crystal & case & method & remark & result \\
\hline
a-InGaZnO₄ (cooling rate 270 K/ps) & In atom (bonded to 5 O; 3.55 Å from the defect) at an O vacancy (charge 0; the missing O was bonded to 2 In and 1 Ga; nearest metals Ga at 1.6 Å, In at 1.7 Å, In at 2.5 Å, In at 3.5 Å and In at 3.5 Å) & HSE06 on r2SCAN geometries & such values missed their lab check, which had only other elements; a learned potential made the glass & QCC C_Q for In-115 179 MHz \\
non-crystalline In₂O₃ & In atom (bonded to 5 O at 2.07 to 2.30 Å), defect-free quenched configuration #3 & r2SCAN with semicore states & such values missed their lab check, which had only other elements; a learned potential made the glass; the sign means little, as η is near 1 & QCC C_Q for In-115 -249 MHz \\
amorphous phase of In-Ga-Zn-O with 2:1:1 cation stoichiometry & In atom (bonded to 5 O; 3.33 Å from the defect) at interstitial H (charge -1; as H on metal; nearest metals In at 1.9 Å, In at 2.0 Å, Ga at 3.2 Å, Ga at 3.3 Å and In at 3.3 Å) & LAK on r2SCAN geometries & such values missed their lab check, which had only other elements; a learned potential made the glass; usually not the lowest form at this charge & QCC C_Q for In-115 -72 MHz \\
amorphous In-Ga-Zn oxide (In:Ga:Zn = 1:1:2) & In atom (bonded to 4 O; 3.42 Å from the defect) at interstitial H (charge +1; as a hydroxyl; nearest metals Ga at 2.4 Å, Zn at 2.5 Å, Zn at 2.6 Å, Zn at 2.8 Å and Ga at 2.9 Å) & HSE06 on r2SCAN geometries & such values missed their lab check, which had only other elements; a learned potential made the glass & QCC C_Q for In-115 140 MHz \\
amorphous phase of In-Ga-Zn-O with 4:2:3 cation stoichiometry & In atom (bonded to 6 O; 2.75 Å from the defect) at interstitial H (charge +1; as a hydroxyl; nearest metals Zn at 2.2 Å, Zn at 2.6 Å, In at 2.6 Å, In at 2.7 Å and In at 2.8 Å) & DFT-r2SCAN & such values missed their lab check, which had only other elements; a learned potential made the glass & QCC C_Q for In-115 -184 MHz; quadrupole asymmetry parameter η 0.70 \\
amorphous phase of In-Ga-Zn-O with 3:1:1 cation stoichiometry & In atom (bonded to 4 O; to 5 O without the defect; 2.16 Å from the defect) at an O vacancy (charge 0; the missing O was bonded to 2 In and 1 Zn; nearest metals In at 1.3 Å, In at 2.2 Å, Zn at 2.8 Å, Ga at 3.2 Å and In at 3.5 Å) & HSE06 on r2SCAN geometries & such values missed their lab check, which had only other elements; a learned potential made the glass; includes a lasting rearrangement of the glass; the sign means little, as η is near 1 & QCC C_Q for In-115 288 MHz \\
amorphous In-Ga-Zn oxide (In:Ga:Zn = 3:1:2) & In atom (neighbours O at 2.06, 2.12, 2.16 and 2.18 Å; H at 1.87 Å; nearest metal Zn at 3.08 Å; 1.87 Å from the defect) at an O vacancy holding one H (charge +1; as H on metal; the missing O was bonded to 3 In; nearest metals In at 2.1 Å, In at 2.2 Å, In at 2.6 Å, Zn at 3.3 Å and Zn at 3.5 Å) & HSE06 on r2SCAN geometries & such values missed their lab check, which had only other elements; a learned potential made the glass & QCC C_Q for In-115 106 MHz; quadrupole asymmetry parameter η 0.76 \\
amorphous In-Ga-Zn oxide (In:Ga:Zn = 10:1:1) & In atom (bonded to 6 O; 3.69 Å from the defect) at interstitial H (charge -1; as a hydroxyl; nearest metals In at 2.6 Å, Ga at 2.7 Å, In at 2.7 Å, In at 3.1 Å and Zn at 3.2 Å) & HSE06 on r2SCAN geometries & such values missed their lab check, which had only other elements; a learned potential made the glass; metals trap two of the electrons, and in HSE06 such forms are almost never as stable as charge +1; includes a lasting rearrangement of the glass & QCC C_Q for In-115 132 MHz \\